Simulation summary

r2SCAN gives Ag2CuIn2 intermetallic (C2/m) (under biaxial strain of -1.5% in the (010) plane) a maximum first-shell bond length around copper of 2.707 Å and a strain along the (010) plane normal of 1.288 %. r2SCAN gives Nb3Cr intermetallic (P6_3/mmc) a DOS near EF (about ±0.4 eV) of 0.799 states/eV per atom and a relative energy E_rel (reference: C2/m structure) of 62.06 meV/atom. TM gives VB3 (R-3m) a V/N of 8 Å^3/atom. r2SCAN predicts that CoFe5 intermetallic (Amm2) has a net magnetization of 2.4 μB per atom. PET-MAD-S 1.6 (machine-learned potential) predicts that the zirconium indium gallium carbide Zr4InGaC2 (R-3m) (remark: without LO-TO splitting) has a top zone-centre optical mode of 561 1/cm. rev-vdW-DF2 gives PdS2O5 (C2/c) (+2.4% biaxial strain in the (010) plane) a calculated band gap of 0.7 eV. PBEsol gives the gold boride Au4B (R-3m) (under biaxial strain of -2.4% in the (0001) plane) a V/N of 16 Å^3/atom. PBEsol gives the lead germanide Pb2Ge3 (R3m) a ΔEf of 0.3 eV per atom.